Simulation summary

thortveitite-type In2Ge2O7, (100) in-plane biaxial strain of -3.6%, no out-of-plane cell relaxation; DFT (LDA); total energy per atom referenced to zero strain 33.91 meV/atom; average in-plane stress (tensile positive) -11.94 GPa